Crystal & Space group & System & Method & Calculated E$_{g}$ [eV] \\
\hline
gallium antimonide & - & two-dimensional crystal & PBE & 0.00 \\
ScAlBN3 & P3m1 & on the lattice of GaAlBN3 & PBE & 2.00 \\
TaTiRu2Co2 & Imm2 & -4.5% biaxial strain in the (010) plane, other dimensions held & PBEsol & 0.00 \\
GeTiO$_{3}$ & Amm2 & - & HSE06 & 3.17 \\